Simulation summary

When trigonal PtSe2(0001) with a TaN(11-20) [P-6m2] overlayer is calculated with r2SCAN+rVV10, the work of separation is 1.58 J/m², the shortest distance across is 2.54 Å and the contact potential is -0.308 eV.

When trigonal Si3N4(10-10) with an orthorhombic AlGaN2(100) [wurtzite (11-20)] overlayer is calculated with r2SCAN+rVV10, the work of separation is 2.98 J/m², the shortest distance across is 1.78 Å and the interface dipole is -2.48 eV.

We ran r2SCAN+rVV10 on tetragonal BaTe3(001) with a β-YSF(10-10) overlayer and found that its work of separation is 0.399 J/m², its shortest distance across is 2.60 Å and its interface dipole is -0.193 eV.

When Fm-3m NaCl(100) on Cmcm Ta3N5(001) is calculated with r2SCAN+rVV10, the work of separation is 0.672 J/m², the shortest distance across is 2.37 Å and the interface dipole is -0.338 eV.